Computed values

W3MoFe8 (P3m1) by r2SCAN meta-GGA -> Mo spin moment magnitude (with SOC) 0.29 μ_B, Fe spin moment magnitude (with SOC) 2.65 μ_B, total spin moment (SOC included) 20.99 μB per formula unit
TlReCl6 (R-3) by r2SCAN+rVV10 -> Re spin moment magnitude (with SOC) 1.20 μ_B, total spin moment (SOC included) 1.94 μB per formula unit
LiBa2PtO6 (Fm-3m) by r2SCAN meta-GGA -> Pt spin moment magnitude (with SOC) 0.72 μ_B, O spin moment magnitude (with SOC) 0.22 μ_B
EuHf(AsO4)2 (C2) by r2SCAN meta-GGA -> Eu spin moment magnitude (with SOC) 6.74 μ_B